First-principles data

NiAs-type MgTe [P63/mmc], +0.5% biaxial strain in the (0001) plane; r2SCAN+D3(BJ)-ATM; E_strained − E_unstrained: 0.453 meV per atom; average in-plane stress (σxx + σyy)/2 (tensile > 0): 0.555 GPa
zincblende BeSe, (001) in-plane biaxial strain of +1.5%; GFN1-xTB (tight binding); E_strained − E_unstrained: 3.910 meV per atom; average in-plane stress (σxx + σyy)/2 (tensile > 0): 2.401 GPa
Mg2AgAlSe4 [I-42m], +2.4% biaxial strain in the (001) plane, other dimensions held; PET-OMAD-S (machine-learned potential); E_strained − E_unstrained: 9.470 meV per atom; average in-plane stress (σxx + σyy)/2 (tensile > 0): 2.385 GPa
tetragonal AlB4N5 [I-4], (001) in-plane biaxial strain of +4.5%; GFN1-xTB (tight binding); E_strained − E_unstrained: 45.52 meV per atom; average in-plane stress (σxx + σyy)/2 (tensile > 0): 22.18 GPa
cubic Li4Cl3Br [Pm-3m], +2.4% (001) biaxial strain, out-of-plane dimension fixed; PET-OMat-S (machine-learned potential); E_strained − E_unstrained: 4.018 meV per atom; average in-plane stress (σxx + σyy)/2 (tensile > 0): 1.396 GPa
trigonal Rb2AgRhH6 [P-3m1], -4.5% (0001) biaxial strain, out-of-plane dimension fixed; mBEEF; E_strained − E_unstrained: 12.67 meV per atom; average in-plane stress (σxx + σyy)/2 (tensile > 0): -2.672 GPa
monoclinic Tl2ZrCl4IBr [Cm], (001) in-plane biaxial strain of +4.5%; r²SCAN; E_strained − E_unstrained: 8.616 meV per atom; average in-plane stress (σxx + σyy)/2 (tensile > 0): 0.834 GPa
tetragonal GaB2N2P [I-4m2], (110) in-plane biaxial strain of -0.5%; GGA-PBEsol; E_strained − E_unstrained: 0.667 meV per atom; average in-plane stress (σxx + σyy)/2 (tensile > 0): -2.179 GPa
rhombohedral Ag8SF6 [R-3], (10-10) in-plane biaxial strain of +1%; r2SCAN+rVV10; E_strained − E_unstrained: 0.248 meV per atom; average in-plane stress (σxx + σyy)/2 (tensile > 0): 0.258 GPa
FeSi-type RuSi [P213], -3% (111) biaxial strain, out-of-plane dimension fixed; GGA-PBEsol; E_strained − E_unstrained: 44.51 meV per atom; average in-plane stress (σxx + σyy)/2 (tensile > 0): -19.82 GPa
triclinic I8BrCl3 [P1], (100) in-plane biaxial strain of -1.5%; r2SCAN+D3(BJ); E_strained − E_unstrained: 0.915 meV per atom; average in-plane stress (σxx + σyy)/2 (tensile > 0): -0.254 GPa
trigonal ZnHgSeTe [P3m1], (001) in-plane biaxial strain of +1.5%; GGA-PBEsol; E_strained − E_unstrained: 3.354 meV per atom; average in-plane stress (σxx + σyy)/2 (tensile > 0): 1.245 GPa
monoclinic Cs2ScAlTe4 [C2], (001) in-plane biaxial strain of +1%; MACE-MPA-0 (machine-learned potential); E_strained − E_unstrained: 0.489 meV per atom; average in-plane stress (σxx + σyy)/2 (tensile > 0): 0.165 GPa
tetragonal AgInSn2 [P4/mmm], sheared by +6.75% between the [100] and [001] axes; HSE (remark: doubtful); E_strained − E_unstrained: 3.956 meV per atom
zircon LuVO4, ε_[001] = +1.2%, uniaxial; r2SCAN+D3(BJ)-ATM+SOC; E_strained − E_unstrained: 1.506 meV per atom; uniaxial stress (+ tensile, − compressive): 3.138 GPa
HgTe [F-43m], +1.5% biaxial strain in the (110) plane; Stillinger-Weber (force field); E_strained − E_unstrained: 2.973 meV per atom; average in-plane stress (σxx + σyy)/2 (tensile > 0): 0.937 GPa
chalcopyrite CdGeAs2, sheared by +1.2% between the [001] and [110] axes; r²SCAN; E_strained − E_unstrained: 0.481 meV per atom; σ_shear: 0.508 GPa
tetragonal NaLiTeO4 [I-4], uniaxial ε_[110] = +2.4%, ε⊥ = 0; GGA-PBEsol; E_strained − E_unstrained: 1.295 meV per atom; uniaxial stress (+ tensile, − compressive): 1.044 GPa
trigonal SnSi5C6 [P3m1], (0001) in-plane biaxial strain of -2.4%; PET-OMat-S+D3(BJ) (machine-learned potential); E_strained − E_unstrained: 21.11 meV per atom; average in-plane stress (σxx + σyy)/2 (tensile > 0): -13.16 GPa
tetragonal Al2TeSe4 [I4/m], (001) in-plane biaxial strain of +2%; LDA; E_strained − E_unstrained: 2.590 meV per atom; average in-plane stress (σxx + σyy)/2 (tensile > 0): 0.902 GPa
monoclinic Mg2ZnCdTe4 [Pm], +2.4% (001) biaxial strain, out-of-plane dimension fixed; r²SCAN; E_strained − E_unstrained: 10.45 meV per atom; average in-plane stress (σxx + σyy)/2 (tensile > 0): 2.018 GPa
α-AgGaO2 [R-3m], (0001) in-plane biaxial strain of -2%; GGA-PBEsol; E_strained − E_unstrained: 10.44 meV per atom; average in-plane stress (σxx + σyy)/2 (tensile > 0): -6.679 GPa
MgGa2Se2Te2 [C2], +2% biaxial strain in the (100) plane, other dimensions held; BEEF-vdW; E_strained − E_unstrained: 4.376 meV per atom; average in-plane stress (σxx + σyy)/2 (tensile > 0): 1.189 GPa
rhombohedral InAlN2 [R-3m], +1.6% (11-20) biaxial strain, out-of-plane dimension fixed; r²SCAN; E_strained − E_unstrained: 8.517 meV per atom; average in-plane stress (σxx + σyy)/2 (tensile > 0): 8.234 GPa
rhombohedral MgCdO2 [R-3m], +2% (0001) biaxial strain, out-of-plane dimension fixed; GGA-PBEsol; E_strained − E_unstrained: 8.618 meV per atom; average in-plane stress (σxx + σyy)/2 (tensile > 0): 6.187 GPa
dehydroxylated pyrophyllite (Al2Si4O11) [P-1], +2.25% biaxial strain in the (001) plane, other dimensions held; rVV10; E_strained − E_unstrained: 12.34 meV per atom; average in-plane stress (σxx + σyy)/2 (tensile > 0): 6.803 GPa
YScAlN3 [P3m1], +2.4% uniaxial strain along [1-100]; rev-vdW-DF2; E_strained − E_unstrained: 5.060 meV per atom; uniaxial stress (+ tensile, − compressive): 5.808 GPa
zincblende BeS [F-43m], ε_[110] = +1%, uniaxial; r²SCAN; E_strained − E_unstrained: 0.735 meV per atom; uniaxial stress (+ tensile, − compressive): 1.702 GPa
VFeF6 [R-3], +1% biaxial strain in the (0001) plane; r²SCAN (remark: doubtful: the reference from which the result counts may be unsound); E_strained − E_unstrained: -27.64 meV per atom
BaMgOPo [P63mc], +1% biaxial strain in the (0001) plane; GGA-PBEsol; E_strained − E_unstrained: 1.306 meV per atom; average in-plane stress (σxx + σyy)/2 (tensile > 0): 0.829 GPa
LT-ZrMo2O8, (001) in-plane biaxial strain of -1.6%; GGA-PBEsol; E_strained − E_unstrained: 3.384 meV per atom; average in-plane stress (σxx + σyy)/2 (tensile > 0): -1.910 GPa
rocksalt PbSe [Fm-3m], +2.4% (110) biaxial strain, out-of-plane dimension fixed; GFN1-xTB (tight binding); E_strained − E_unstrained: 20.25 meV per atom; average in-plane stress (σxx + σyy)/2 (tensile > 0): 4.939 GPa